DFT results

Task: estimate the DFT-LDA result for a (110)-cut slab of Fe-Ir-Al compound Fe4IrAl5 (~8 Å thick, outermost Al replaced by In).
Answer: average DOS within approximately ±0.2 eV of the Fermi level 0.870 states/eV per atom, spin polarization around the Fermi energy -31.91 % and largest on-site spin moment 1.991 Bohr magnetons

Task: estimate the optPBE-vdW result for the (110) face of Ta-Ni compound Ta2Ni3 in P4/nmm (4.4 Å slab).
Answer: vacuum work function 4.67 eV

Task: estimate the DFT (PBEsol) result for the (10-11) face of Ti-In compound Ti3In2 in R-3m (7.8 Å slab).
Answer: average DOS within approximately ±0.2 eV of the Fermi level 1.290 states/eV per atom, spin polarization around the Fermi energy -14.23 % and largest on-site spin moment 0.794 Bohr magnetons

Q: What does r2SCAN+D3(BJ) give for the (101) surface of Ba4AsP in P4/mmm (4.4 Å film)?
A: The vacuum work function is 2.10 eV.

Task: estimate the HSE06 hybrid DFT result for the B_i^× defect in Y2SiSe in P4/mmm (pure-element reservoirs, 32-atom supercell) (remark: doubtful: it includes the strain energy of another functional's geometry).
Answer: E_f 1.63 eV

Q: What does PBEsol+D3(BJ) give for Mg2SeIBr in C2/m (remark: doubtful)?
A: The electron effective mass m* is 0.38 m₀.

Task: estimate the AM05 result for CaRh4P3 (calcium rhodium phosphide) in P4/mmm.
Answer: average DOS within approximately ±0.4 eV of the Fermi level 0.379 states/eV per atom

Task: estimate the DD-RSH-CAM result for Hf4ZrSSe9 in P3m1.
Answer: computed largest gap near EF 1.126 eV and computed HOMO-LUMO gap 1.126 eV